amorphous InGaZnO4, O atom (neighbours Ga at 1.85 Å (which has 4 O), Ga at 1.85 Å (4 O), In at 2.21 Å (5 O); 3.04 Å from the defect) at an O vacancy (charge +1; the missing O was bonded to 1 In and 3 Zn; nearest metals Zn at 1.9 Å, Zn at 2.1 Å, In at 2.1 Å, Zn at 2.5 Å and Ga at 3.3 Å) by LAK on r2SCAN geometries (remark: not checked against measurements; a learned potential made the glass; it may ionize in a larger cell; this form is never the stable one in HSE06) -> ¹⁷O isotropic hyperfine coupling constant -40.9 MHz, ¹⁷O hyperfine principal value (smallest in magnitude) -34.3 MHz, intermediate-magnitude ¹⁷O A-tensor principal component -34.4 MHz, largest-magnitude principal component of the oxygen-17 hyperfine interaction -53.8 MHz